DFT results

(100) BaAgSb surface [I41md, tetragonal], 4.7 Å film
functional: r²SCAN+SOC
remark: doubtful: it includes the strain energy of another functional's geometry
surface energy γ: 0.64 J/m2